Computed values

hexagonal La2O3 (P-3m1), C on O's site, net spin 1 μB at charge +1 and 2 μB at charge 0, in a metastable form at charge +1; r2SCAN meta-GGA (remark: one charge is never the lowest (negative U); a lower electronic state was found; this method missed its lab check); transition level ε(0/+) measured from the VBM 1.20 eV; transition level ε(0/+) measured down from the CBM 3.02 eV
zircon (ZrSiO4), B_{i}; r²SCAN with HSE06 band edges (remark: a lower state may be missing; an unsure finite-size correction; the host's gap may be too narrow); transition level ε(+/3+) measured from the VBM 4.39 eV; transition level ε(+/3+) measured down from the CBM 2.06 eV
amorphous AlN with one added Ni atom, most stable site in each amorphous cell, cell-averaged; DD-PBE0 on r²SCAN geometries (remark: not checked against measurements; a learned potential made the glass); transition level ε(+/2+) measured from the VBM 1.12 eV; transition level ε(0/+) measured from the VBM 2.24 eV
tetragonal barium titanate (P4mm), Pd_{i}; DD-RSH-CAM (remark: the perfect host is probably unstable at 0 K; not converged with the cell's size; a lower state may be missing; less sure for a partly filled d or f shell; this method missed its lab check); transition level ε(2+/4+) measured from the VBM 0.57 eV; transition level ε(2+/4+) measured down from the CBM 3.74 eV
ordered GeSe0.25S0.75 (P-1), B_{i}, chemically ordered alloy; G0W0@r²SCAN + r²SCAN+rVV10 relaxation energies (remark: a lower state may be missing; not converged with the cell's size; not checked against measurements); transition level ε(3-/2-) measured from the VBM 1.28 eV
zinc-blende SiGe (F-43m), C on Si's site next to interstitial H, an ordered alloy, net spin 1 μB at charge 0 and 0 μB at charge -1, in a metastable form at charge -1; r2SCAN meta-GGA (remark: the same atoms are lower as another defect; this method missed its lab check); transition level ε(-/0) measured from the VBM 0.67 eV; transition level ε(-/0) measured down from the CBM 0.10 eV
Bi3 Sb1 Te6 (R-3m), N_{Te}, ordered alloy, 3-fold Bi-coordinated 6c site, mean host bond length 3.07 Å; r²SCAN+rVV10 with HSE06 band edges + a hydrogenic model with r²SCAN's band mass (remark: a lower state may be missing; spin-orbit coupling matters here, and is left out; this method missed its lab check); transition level ε(-/0) measured from the VBM 0.00 eV; transition level ε(-/0) measured down from the CBM 0.70 eV
ordered Mg0.25Zn0.75Se (P-43m), Sn_{Mg}, chemically ordered alloy; DD-RSH-CAM; transition level ε(+/2+) measured from the VBM 1.88 eV; transition level ε(+/2+) measured down from the CBM 1.50 eV; transition level ε(0/+) measured from the VBM 2.16 eV; transition level ε(0/+) measured down from the CBM 1.21 eV